[HSE06 hybrid DFT] monoclinic HfO2 (P21/c), Lu on Hf's site next to Sn on Hf's site, charge +1, spin 1, about C1 symmetry, nucleus: Hf with 7 O at 2.01 to 2.34 Å, 3.77 Å from the atom with the most spin: integrated spin magnetization in the atom's Voronoi volume = -0.017 electrons, s contribution to the site's PAW-sphere spin magnetisation = -0.001 electrons, net p-electron spin within the atom's projector augmented-wave sphere = -0.001 electrons, d contribution to the site's PAW-sphere spin magnetisation = -0.016 electrons